Sn₃Ga₂Y₃ (Cmcm) by DFT-r2SCAN -> lightness (L*) 80, redness (a*) 1, CIELAB b* 2, C*_ab 2
W₂Sc₅C₇ (Cmmm) by DFT-r2SCAN -> lightness (L*) 71, redness (a*) -1, CIELAB b* -2, C*_ab 2
AlCo₄Ti (F4̄3m) by DFT-r2SCAN -> lightness (L*) 80, redness (a*) 4, CIELAB b* -1, C*_ab 4
Sc₂GeAs (R3̄m) by DFT-r2SCAN -> lightness (L*) 68, redness (a*) 5, CIELAB b* -3, C*_ab 6
In₂AuAg₅ (Pbam) by DFT-r2SCAN -> lightness (L*) 92, redness (a*) 0.00, CIELAB b* 5, C*_ab 5
GaCu₂Ti₃ (P4/mmm) by DFT-r2SCAN -> lightness (L*) 76, redness (a*) -1, CIELAB b* 0.00, C*_ab 1
Bi₂CuLa (P4/nmm) by r²SCAN+rVV10 -> lightness (L*) 76, redness (a*) 2, CIELAB b* -4, C*_ab 5
Zn₄MgSc (F4̄3m) by DFT-r2SCAN -> lightness (L*) 86, redness (a*) -1, CIELAB b* 8, C*_ab 8